Simulation summary

Q: What does harmonic transition-state theory on RPBE//rev-vdW-DF2 give for CH$_{3}$C(CH$_{2}$)CHC(CH$_{2}$)CH$_{2}$(a) → CH$_{3}$C(CH)CHC(CH$_{2}$)CH$_{2}$(a) + H(a) on the Ru(10$\bar{1}$5) facet?
A: The 200 °C forward rate constant, log10(k/s⁻¹) is 6.4, the 300 °C forward rate constant, log10(k/s⁻¹) is 7.6, the 400 °C forward rate constant, log10(k/s⁻¹) is 8.5 and the log10(k$_{rev}$/s⁻¹) at 300 °C, per site at unit coverages is 9.0.

Task: estimate the HSE06 result for Sc/Ta co-substituted Hf$_{0.5}$Zr$_{0.5}$O$_{2}$ (monoclinic, P21/c) with cation fractions of 3.12% and 3.12%, respectively (stress-free, one quasi-random Hf15Zr15ScTaO64 cell).
Answer: ⟨ε^S⟩, static relative permittivity 18.3, smallest principal static relative permittivity, strain-clamped 15.4, intermediate principal component of the static permittivity tensor (clamped) 18.8 and largest principal static dielectric constant at fixed strain 20.6

Q: What does r2SCAN+rVV10 give for N2H4 adsorbed on chlorinated rutile TiO2(110), with 2.6 terminal Cl and 2.6 bridging Cl per nm² (coverage 0.87 per nm², intact) (remark: not checked against measurements; depends on the slab's thickness)?
A: The adsorption energy (negative if bound) is -2.27 eV.

Q: What does HSE06 on r2SCAN geometries give for the intrinsic SF on (111) in random-alloy ZB ZnSe$_{0.75}$Te$_{0.25}$ (without segregation) (remark: the same calculation in r2SCAN missed its lab check)?
A: The stacking fault energy (SFE) is 14.2 mJ/m².

Q: What does PBEsol give for polar orthorhombic Hf$_{0.5}$Zr$_{0.5}$O$_{2}$ (space group Pca2_1) with 12.5% of the cations replaced by Lu and 12.5% by Ta (stress-free, one quasi-random Hf12Zr12Lu4Ta4O64 cell, lowest unconstrained path found for polarization reversal in 32 formula units) (remark: not checked against measurements)?
A: The ferroelectric switching barrier is 41.4 meV per formula unit.

Task: estimate the r2SCAN ΔSCF on r2SCAN+rVV10 geometries result for a C atom (bonded to 3 H and C; one of 3 alike) of intact adsorbed GaEt3 on hydroxylated monoclinic HfO$_{2}$($\bar{1}$11) surface (2.3 terminal OH/nm², 2.3 bridging OH/nm²) (coverage 0.76 per nm²) (remark: its lab check passed, but had no case like this).
Answer: binding energy E$_{b}$ of the carbon 1s level with respect to the vacuum level of the surface without adsorbates (calibrated to one measured line) 289.44 eV

Q: What does RPBE//rev-vdW-DF2 give for the elementary step CH$_{3}$CH$_{2}$CHC* → CH$_{3}$CHCHC* + H* at the Al/Ni-terminated (110) surface of NiAl (remark: not checked against measurements)?
A: The ΔE of reaction with adsorbates at infinite separation is 0.56 eV.

Q: What does transition-state theory on ωB97M-V//r2SCAN+rVV10 give for bis(ethylcyclopentadienyl)ruthenium adsorbed on a full inhibitor layer of butylphosphonic acid (bound by BuPO3H2 + OH* → PC4H10O3* + H2O; 4.7 per nm²), less one molecule per cell, on amorphous Ta2O5 with 4.7 OH per nm² (1.27 nm² cell, gas at 10 Pa) (remark: not checked against measurements; one patch of a glass that a learned potential made; the reference layer relaxed to a lower form; the slab has a lower form; with estimated vibrations)?
A: The log10 of the equilibrium site occupancy (fraction of sites) by the intact molecule at 250 °C, neglecting reactions is -6.7.

Q: What does LC-ωPBE-D3(BJ)/SMD//B3LYP-D4 give for H$_{2}$O$_{2}$ + Ga(OH)$_{2}$(OGa(OH)$_{2}$(H$_{2}$O))(H$_{2}$O) = Ga(OH)$_{2}$(OOH)(H$_{2}$O) + Ga(OH)$_{3}$(H$_{2}$O) (aqueous, left to right) (undissociated molecules at 1 mol/L in pure water, no explicit solvent) (remark: checked against only a few measurements)?
A: The reaction Gibbs energy Δ$_{r}$G at 25 °C is 53.4 kJ mol⁻¹.

Q: What does r²SCAN give for a Ga atom (bonded to 4 O; 3.50 Å from the defect) at interstitial H (charge -1; as a hydroxyl; nearest metals Zn at 2.3 Å, In at 2.5 Å, In at 2.6 Å, In at 3.0 Å and Ga at 3.5 Å) in low-density amorphous InGaZnO$_{4}$ (5.53 g/cm³) (remark: not checked against measurements; a learned potential made the glass; metals trap two of the electrons, and in HSE06 such forms are almost never as stable as charge +1; includes a lasting rearrangement of the glass; without the cell's charged background, about 0.2 eV higher per unit of positive charge; with the core hole its sign may differ)?
A: The Ga 1s binding energy shift without final-state effects, relative to the Ga average in the defect-free film is -0.53 eV and the Ga 1s binding energy shift in the initial-state approximation, relative to the same atom without the defect is -0.16 eV.

Task: estimate the PBE0-D3(BJ) on r2SCAN+rVV10 geometries result for one N2 molecule in non-crystalline HfSiO$_{4}$ (remark: not checked against measurements; a learned potential made the glass).
Answer: energy of solution at the energetically preferred site (w.r.t. the free gas, negative means bound, median of 5 model cells) -0.31 eV

Q: What does r²SCAN give for tetragonal Pd$_{5}$SiSn (P4/mmm) (r2SCAN structure)?
A: The areal ballistic conductance for transport normal to the (001) plane is 0.277 ×10¹⁵ S/m², the areal ballistic conductance for transport normal to the (100) plane is 0.245 ×10¹⁵ S/m², the areal ballistic conductance for transport normal to the (110) plane is 0.257 ×10¹⁵ S/m², the areal ballistic conductance for transport normal to the (101) plane is 0.252 ×10¹⁵ S/m² and the areal ballistic conductance for transport normal to the (111) plane is 0.252 ×10¹⁵ S/m².

Q: What does vdW-DF2 give for BCl$_{3}$ on unpassivated, bare Ti(0001) (coverage 0.84 per nm², intact) (remark: the same calculation in r2SCAN+rVV10 missed its lab check; at best metastable, as a reacted form is lower in r2SCAN+rVV10)?
A: The adsorption energy (negative if bound) is -2.08 eV.

Task: estimate the rev-vdW-DF2 result for the band of the umbrella of CH3 bonded to N (mixed with the antisymmetric deformation of CH3 bonded to N; the lower in wavenumber of 2 such; one mode per cell) at the reacting site after the step SiMe3(NMe2) → SiMe3* + NMe2* on bare AlN(10-10) (0.9 nm² cell) (remark: the product may have lower forms).
Answer: harmonic frequency ω 1362 1/cm

Task: estimate the PBE0-D3(BJ) on r2SCAN+rVV10 geometries result for the reaction Si-O + CH3OH → Si-OCH3 + H-O of one molecule with one Si-O bond in amorphous carbon-doped silicon oxide (SiCOH) with a methyl/Si molar ratio of two thirds (represented by Si$_{27}$C$_{18}$O$_{45}$H$_{54}$) (at one 1.62 Å bond picked as typical, with the attacked Si bonded to 4 O, and the leaving O to 2 Si at an angle of 145° to the bond) (remark: the glass is a bond-switching model).
Answer: calculated gamma-point energy gap of the simulation cell before exposure to the molecule 7.88 eV, calculated Γ-point band gap of the supercell in the pre-reaction complex 7.15 eV, calculated electronic gap of the cell at k = 0 in the transition state (TS) 7.63 eV and calculated Γ–Γ gap of the periodic cell in the product configuration 7.98 eV

Task: estimate the PBEsol on r2SCAN geometries result for Ag diffusion via vacancies in cubic Al$_{3}$Sc (Pm$\bar{3}$m) (on Al's site, paired with a vacancy of Al) (remark: the same calculation in r2SCAN missed its lab check).
Answer: E$_{a}$ for diffusion at constant c$_{v}$ 1.17 eV

Task: estimate the r2SCAN+rVV10 result for Ti(OtBu)4 adsorbed on bare C54-TiSi2(001) (coverage 0.64 per nm², intact) (remark: partly dissociated, with a bond stretched by over 18%; the thin slab distorts; the surface is metastable, as it has a lower form).
Answer: largest C-C bond length change upon adsorption 0.022 Å

Q: What does HSE06 ΔSCF give for an O atom (bonded to 4 Al at 1.84 to 2.19 Å; 1.8 Å into the amorphous Al2O3 from the interface) in a stack of Al$_{2}$O$_{3}$ on the As-terminated (001) face of In$_{0.5}$Ga$_{0.5}$As (remark: atoms' shifts narrowly missed their lab check; one small model of the interface; the alloy is an ordered stand-in)?
A: The O 1s binding energy shift relative to the average inside the amorphous Al$_{2}$O$_{3}$ is 0.28 eV.

Q: What does ωB97M-V/SMD//B3LYP-D4 with no outer waters give for the aqueous conversion of [Ru(C6H5O7)(H2O)3] (octahedral, doublet, ligand bound by 1 alcohol O and 2 carboxyl O, protonated at carboxyl O) to [Ru(C6H6O7)(OH)(H2O)3] (octahedral, doublet, ligand bound by 1 alcohol O and 1 carboxyl O, protonated at carboxyl O ×2) (balanced by liquid water; ligand, in any protonation state: citrate) (remark: not checked against measurements)?
A: The standard Gibbs energy difference (products − reactants) at 25 °C is 29.8 kJ mol⁻¹.

Q: What does r2SCAN+rVV10//rev-vdW-DF2 give for the reaction P2* → 2 P* on Al-terminated γ-TiAl(110) (remark: not checked against measurements; the slab's lower magnetic state isn't used)?
A: The ΔE of reaction with adsorbates at infinite separation is 0.11 eV.

Q: What does HSE06 give for an As atom occupying a Si lattice site (AsSi) in β-N$_{4}$Si$_{3}$ (charge 0, spin 1/2, about Cs symmetry, nucleus: Si with 4 N at 1.68 to 1.73 Å, 3.02 Å from the atom with the most spin, mean of 2 alike) (remark: this charge is never the stable one)?
A: The net spin within the atom's Voronoi cell is 0.023 electrons, the atomic s spin population ρ$_{s}$ (PAW sphere) is 0.002 electrons, the p-projected spin magnetization within the atom's PAW sphere is 0.006 electrons and the d-orbital spin population in the atom's PAW sphere is 0.008 electrons.

Task: estimate the DD-RSH-CAM result for substitutional Pt (PtC) in cubic diamond (C) (remark: spin-orbit coupling matters here, and is left out; less sure for a partly filled d or f shell).
Answer: transition level ε(1+/2+) measured from the VBM 1.42 eV, transition level ε(1+/2+) measured down from the CBM 4.13 eV, transition level ε(0/1+) measured from the VBM 2.64 eV and transition level ε(0/1+) measured down from the CBM 2.91 eV

Q: What does r2SCAN ΔSCF on HSE06 geometries give for an O atom (bonded to 2 Si at 1.62 to 1.70 Å with an angle of 129°; 3.3 Å from the defect's centre; 1.1 Å into the amorphous SiO2 from the Si/SiO2 interface at the channel's lower face) at a Si dangling bond (backed by three Si) (charge -1; 0.3 Å into the Si from the Si/SiO2 interface at the channel's lower face) in a stack of HfO2/SiO2 on Si(001) (model 2) (remark: atoms' shifts narrowly missed their lab check; one small model of the interface)?
A: The ΔE$_{B}$(O 1s) relative to the same atom in the defect-free system is -0.56 eV.

Q: What does HSE06 ΔSCF on r2SCAN+rVV10 geometries give for an N atom (in C3H10HfNO2; bonded to 2 C and Hf) of the adsorbed product of the step O-Hf(NEtMe)2(OH)* + H2O → O-Hf(NEtMe)(OH)2* + HNEtMe (earlier: Hf(NEtMe)4 binds at O-H and loses NEtMe as HNEtMe, then H2O replaces the grafted group's NEtMe with OH, releasing HNEtMe) on α-cristobalite SiO$_{2}$(101) slab with single (Q3) silanols at a coverage of 4.9 nm⁻² (coverage 0.61 per nm²) (remark: its lab check passed, but had no case like this; the product may have lower forms)?
A: The binding energy E$_{b}$ of the nitrogen 1s level with respect to the vacuum level of the surface without adsorbates (calibrated to one measured line) is 403.46 eV.